Computed values

## V₃C (space group Cmcm)
optB86b-vdW results
calculated band-gap energy: 0.00 eV

## NaInSnO₄ (space group I4̄)
hybrid DFT (HSE06) results
calculated band-gap energy: 3.50 eV

## ScAl₂N₃ (space group Cmc2₁)
hybrid DFT (HSE06) results
calculated band-gap energy: 3.92 eV

## Sb₂Te₂S (space group C2/m)
MGGAC results
calculated band-gap energy: 0.63 eV

## Ba₃Ga₂WO₉ (space group P3̄m1)
r2SCAN+D3(BJ) results
calculated band-gap energy: 2.94 eV

## chalcopyrite AgInS2 (space group I-42d)
hybrid DFT (HSE06) results
calculated band-gap energy: 1.55 eV
observed: band gap = 1.9 eV (chalcopyrite, 298 K, low-temperature form)

## RbNiBiF₆ (space group P3)
PBEsol0 results
calculated band-gap energy: 6.40 eV

## NaGaSTe (space group P3̄m1)
HISS+SOC results
calculated band-gap energy: 0.00 eV

## InGa₂BSb₄ (space group R3m)
DFT (r2SCAN) results
calculated band-gap energy: 0.00 eV

## PdAg₃ (space group P6₃/mmc)
hybrid DFT (HSE06) results
calculated band-gap energy: 0.00 eV

## SrPtGe₃ (space group I4mm), at a pressure of 5 GPa
N12 results
calculated band-gap energy: 0.00 eV
observed: SrPtGe3 (BaNiSn3 type, I4mm) at ambient pressure: band gap = 0 eV (a metal, no gap)

## Mg₂Cd₃S₂Se₃ (space group R3m), fixed Mg₂Zn₃S₂Se₃ cell
rVV10 results
calculated band-gap energy: 1.14 eV

## SrIr₃B₂ (space group P6/mmm)
r2SCAN+SOC results
calculated band-gap energy: 0.00 eV

## Nb3CrC4 (space group Pm-3m), -2% biaxial strain in the (001) plane
AM05 results
calculated band-gap energy: 0.00 eV

## CdZn5O6 (space group P3m1)
hybrid DFT (HSE06) results
calculated band-gap energy: 1.72 eV

## BSi2As (space group I-42d)
vdW-DF3-opt2 results
remark: doubtful: the gap is so narrow that the bands may be crossed or inverted
calculated band-gap energy: 0.05 eV

## Ba₂LaTaO₆ (space group R3̄)
vdW-DF results
calculated band-gap energy: 3.62 eV

## P₂OS₂ (space group Cmc2₁)
DFT (r2SCAN) results
calculated band-gap energy: 1.56 eV

## CaNbP (space group P4/nmm)
r2SCAN+rVV10 results
calculated band-gap energy: 0.00 eV

## RbIrF6 (space group R-3m), on the lattice of KIrF6
DFT (LDA) results
calculated band-gap energy: 0.00 eV

## Hf₂NSe (space group P6₃/mmc)
DFT (PBEsol) results
calculated band-gap energy: 0.00 eV

## Pb₃ZnSe₄ (space group I4̄2m), fixed Hg₃ZnSe₄ cell
hybrid DFT (HSE06) results
calculated band-gap energy: 0.35 eV

## Ti₃Cu (space group P4/mmm)
hybrid DFT (HSE06) results
calculated band-gap energy: 0.00 eV

## Li₃RhO₄ (space group Cmmm), biaxially strained by +2% in the (010) plane
revPBE0 results
calculated band-gap energy: 3.01 eV